DFT results

SnMg2S4 (P-3m1)
functional: MACE-MPA-0 (machine-learned potential)
cell volume per atom: 22.3 Å³ per atom

WIrCu4 (F-43m)
functional: PET-OMAD-S (machine-learned potential)
cell volume per atom: 12.1 Å³ per atom

TiFeAs (P-62m)
functional: SevenNet-0 (machine-learned potential)
remark: doubtful: it relaxed to a cell whose proportions differ from the given one's by over 8%
cell volume per atom: 13.5 Å³ per atom

Mg2Hg2ZnS5 (R3m)
functional: r²SCAN
cell volume per atom: 23.3 Å³ per atom

SnHf4S3Se7 (P3m1), +0.8% uniaxial strain along [1-100]
functional: HSE06+D3
cell volume per atom: 25.0 Å³ per atom

AsSbSeTe2 (C2), at 4 GPa
functional: PET-MAD-S 1.6 (machine-learned potential)
cell volume per atom: 27.3 Å³ per atom

Mg3Co2Mn (P4/mmm)
functional: HSE
cell volume per atom: 16.9 Å³ per atom

Ag3Cl5 (C2/m)
functional: vdW-DF2
cell volume per atom: 26.6 Å³ per atom